DFT results

- Li3CuAl5 intermetallic (space group P-3m1, no. 164): r2SCAN, from the optical spectrum Drude plasma frequency 4.14 eV
- YNiIn2 (space group Cmcm): r2SCAN, from the optical spectrum Drude plasma frequency 3.75 eV
- SrSb2Te (space group P4/mmm, no. 123), wavelength: 532, thickness: 10: PBEsol, from the optical spectrum Drude plasma frequency 6.76 eV
- Sr2PtAs (strontium platinum arsenide) (space group Fm-3m, no. 225): r2SCAN, from the optical spectrum Drude plasma frequency 4.18 eV
- Au5Ga4Sb3 (gold gallium antimonide) (space group R-3m, no. 166): r2SCAN+rVV10, from the optical spectrum Drude plasma frequency 5.70 eV
- Pd2As (palladium arsenide) (space group Cmc2_1, no. 36): r2SCAN, from the optical spectrum Drude plasma frequency 2.94 eV
- Ba5Ac2Nb16O40 (space group P2/m), wavelength: 555, thickness: 200: r2SCAN, from the optical spectrum Drude plasma frequency 2.50 eV
- Sc2TlC (space group P63/mmc), wavelength: 633, thickness: 10: r2SCAN, from the optical spectrum Drude plasma frequency 3.81 eV
- PdAsS (space group Pmn2_1, no. 31), wavelength: 517, thickness: 200: r2SCAN, from the optical spectrum Drude plasma frequency 4.01 eV
- NbRuB3 (niobium ruthenium boride) (space group Cmcm, no. 63), wavelength: 450, thickness: 10: PBEsol, from the optical spectrum Drude plasma frequency 4.27 eV
- BaPb2Sb (barium lead antimonide) (space group P4/mmm, no. 123): r2SCAN+rVV10, from the optical spectrum Drude plasma frequency 5.78 eV
- δ-Pd2Al3 (space group P-3m1, no. 164): r2SCAN, from the optical spectrum Drude plasma frequency 5.91 eV
- Li3Au2Ga3 intermetallic (space group P-4m2, no. 115), wavelength: 633, thickness: 10: PBEsol, from the optical spectrum Drude plasma frequency 6.33 eV
- CuBe intermetallic (space group Pm-3m, no. 221): r2SCAN, from the optical spectrum Drude plasma frequency 9.73 eV
- ordered PtGa0.5Al1.5 (space group Immm, no. 71): r2SCAN+rVV10, from the optical spectrum Drude plasma frequency 6.53 eV
- KPt2Sn2 intermetallic (space group P4/nmm, no. 129): r2SCAN+rVV10, from the optical spectrum Drude plasma frequency 4.30 eV
- NaTl2GaSb2 (sodium thallium gallium antimonide) (space group Ibam, no. 72): r2SCAN+rVV10, from the optical spectrum Drude plasma frequency 2.25 eV
- TaRu3C (tantalum ruthenium carbide) (space group Pm-3m, no. 221), wavelength: 633, thickness: 10: PBEsol, from the optical spectrum Drude plasma frequency 4.27 eV
- LiPdAl2 (space group Fm-3m): r2SCAN, from the optical spectrum Drude plasma frequency 7.27 eV
- Ba4Mo8N17 (space group P312), wavelength: 555, thickness: 200: PBEsol, from the optical spectrum Drude plasma frequency 1.29 eV
- Lu3N2 (lutetium nitride) (space group R-3m, no. 166): r2SCAN, from the optical spectrum Drude plasma frequency 2.92 eV
- BaGe2 (space group Fd-3m): r2SCAN, from the optical spectrum Drude plasma frequency 4.83 eV
- Sc4Zr4Pt7Cu intermetallic (space group P4/mmm, no. 123), wavelength: 633, thickness: 10: PBEsol, from the optical spectrum Drude plasma frequency 4.56 eV
- Li2IrPt (space group P-6m2), wavelength: 633, thickness: 10: r2SCAN+rVV10, from the optical spectrum Drude plasma frequency 6.92 eV